According to r2SCAN+rVV10, BaIn$_2$Se in No. 123 has a density of 5.82 g/cm³, an energy above competing phases of 99 meV/atom, a cohesive energy of 3.65 eV/atom and a states at Fermi level of 0.23 per eV per atom. According to r2SCAN meta-GGA, Na$_2$HgCd in No. 225 has a density of 5.92 g/cm³, an energy above competing phases of 59 meV/atom, a cohesive energy of 1.06 eV/atom and a states at Fermi level of 0.42 per eV per atom. According to r2SCAN meta-GGA, LiTcO$_4$ in No. 63 has a density of 3.58 g/cm³, an energy above competing phases of 6 meV/atom and a cohesive energy of 4.99 eV/atom. At the r2SCAN+rVV10 level, Hg4BClF3 in P1 shows a density of 8.03 g/cm³, a cohesive energy of 2.93 eV/atom and a states at Fermi level of 0.084 per eV per atom. According to DFT (PBEsol), TaHS in No. 164 has a density of 8.76 g/cm³ and a states at Fermi level of 0.14 per eV per atom. As measured, TeO2 (phase not stated) has a density of 5.91 g/cm³ (one of two forms listed, form not named). At the r2SCAN+D4 level, TeO$_2$ in No. 14 shows a density of 5.88 g/cm³ and an energy above competing phases of 49 meV/atom. At the r2SCAN+rVV10 level, KLiSe in P4/nmm shows a density of 2.89 g/cm³, an energy above competing phases of -59 meV/atom and a cohesive energy of 3.17 eV/atom. At the r2SCAN+rVV10 level, Cu$_2$ZrSeI$_4$ in No. 79 shows a density of 5.61 g/cm³, an energy above competing phases of 132 meV/atom and a cohesive energy of 3.44 eV/atom. According to r2SCAN+D4, AlPBr$_4$Cl$_4$ in No. 216 has a density of 2.62 g/cm³ and an energy above competing phases of 40 meV/atom. At the r2SCAN+rVV10 level, TaO$_2$Br in No. 63 shows a density of 7.11 g/cm³ and a cohesive energy of 6.41 eV/atom. Measurements on Hf4Al3 (P6/mmm) find a density of 9.844 g/cm³ (X-ray). At the r2SCAN meta-GGA level, Hf$_4$Al$_3$ in No. 191 shows a density of 9.89 g/cm³, an energy above competing phases of -44 meV/atom, a cohesive energy of 5.62 eV/atom and a states at Fermi level of 0.33 per eV per atom. At the r2SCAN meta-GGA level, CuBe in No. 198 shows a density of 6.16 g/cm³, an energy above competing phases of 82 meV/atom, a cohesive energy of 3.88 eV/atom and a states at Fermi level of 0.30 per eV per atom.